First-principles data

| compound | symmetry | case | theory | result |
|---|---|---|---|---|
| gaseous GeHF2⁺ | - | singlet, cation of: difluorogermyl radical | ωB97X-D3(BJ) | harmonic wavenumber of normal mode 1 of 6 in order of increasing frequency 244 cm-1; harmonic wavenumber of normal mode 2 of 6 in order of increasing frequency 511 cm-1; harmonic wavenumber of normal mode 3 of 6 in order of increasing frequency 638 cm-1; harmonic wavenumber of normal mode 4 of 6 in order of increasing frequency 832 cm-1; harmonic wavenumber of normal mode 5 of 6 in order of increasing frequency 875 cm-1; harmonic wavenumber of normal mode 6 of 6 in order of increasing frequency 2282 cm-1 |
| TiSi2 | Fddd | interstitial H, most stable site, H next to 2 Si and 2 Ti | r²SCAN | H LVM energy (lowest of 3 modes, fixed host) 101 meV; H LVM energy (middle of 3 modes, fixed host) 130 meV; energy of the highest of the three local vibrational modes of H in a frozen host lattice 181 meV |